Calculated properties

When the point defect Li_Ga in β-GaSe (on 1 of 16 sublattice sites) is calculated with HSE06+D3(BJ) (remark: doubtful: the step to a band edge, which was taken from another method's bands, may not hold here), the calculated occupied-unoccupied gap is 0.421 eV.

We ran HSE12s on the point defect Se_I (site 2 of 4) in CdI3 (C2, no. 5) (on 1 of 36 sublattice sites) and found that its calculated occupied-unoccupied gap is 1.483 eV, its total spin magnetic moment of the cell is 1 μ_B and its largest atomic spin magnetic moment is 0.517 μ_B.

When the (110) surface plane of CuPdYLa (F-43m, no. 216) (slab thickness = 5.0 Å) is calculated with DFT-PBEsol, the electronic density of states near the Fermi level (within about 0.2 eV) is 0.987 states/eV per atom.

We ran DFT-r2SCAN on the neutral point defect V_Sc in Ru2ZrSc (Fm-3m, no. 225) (simulation box of 32 atoms) and found that its electronic density of states near the Fermi level (within about 0.4 eV) is 0.616 states/eV per atom.

When PtSn3S8 (P-3m1, no. 164) is calculated with DFT (LDA) (remark: doubtful: it includes the strain energy of another functional's geometry), the formation enthalpy is -0.54 eV per atom.

When Sc3Cu7Zn2 (R-3m) is calculated with DFT-HSE06, the formation enthalpy is -0.20 eV per atom.

We ran DFT-r2SCAN on the (010) surface of CsCNSe (Pnma) (12.7 Å film) and found that its ionisation energy is 5.32 eV.

When the point defect Pb_Al in AlAuTi (F-43m, no. 216) (on 1 of 8 sublattice sites) is calculated with DFT-r2SCAN, the a is 6.115 Å, the avg. dopant–NN distance (4 neighbors) is 2.760 Å and the relative variation of the volume per atom is 2.332 %.

We ran DFT-r2SCAN on the (110) surface plane of BiInMg (F-43m, no. 216) (slab thickness = 12.4 Å) and found that its calculated energy gap is 0.00 eV.

When the (010) surface plane of CuPd3Fe (Cmcm, no. 63) (slab thickness = 8.9 Å) is calculated with vdW-DF-C09, the WF is 4.94 eV.

When a neutral W vacancy (4-fold site) in W3B2 (P4/mbm) (30-atom cell) is calculated with DFT-r2SCAN, the electronic density of states near the Fermi level (within about 0.4 eV) is 0.380 states/eV per atom.

When the neutral point defect V_Pb (next to 3 S, 2 Se and 1 Te) in Pb8S5SeTe2 (P2/m, no. 10) (32-atom supercell, elemental reference states) is calculated with DFT-r2SCAN, the ΔEf is 2.37 eV.